the reaction Rh(EtCp)(cod)* + O* → Rh(cyclo[CH2CH2CHCHCH2CHCHCH])(EtCp)* + OH* on Rh(111) (cod: 1,5-cyclooctadiene) was studied in r²SCAN+rVV10//rev-vdW-DF2 (remark: the same calculation in rev-vdW-DF2 missed its lab check; the slab's lower magnetic state isn't used), where its reaction barrier referenced to the separately adsorbed reactants equals 1.32 eV. Within rev-vdW-DF2, the reaction Ru(EtCp)* + O* → Ru* + cyclo[C(CH2CH3)(O)CHCHCHCH]* on Ru(0001) (remark: this method missed its lab check; only an estimate, as no saddle converged) is found to have a reaction barrier referenced to the separately adsorbed reactants of 2.27 eV. the reaction Mo(C6H6)* + O* → Mo(cyclo[CCHCHCHCHCH])* + OH* on Mo(110) was studied in rev-vdW-DF2 (remark: this method missed its lab check), where its reaction barrier referenced to the separately adsorbed reactants equals 1.51 eV.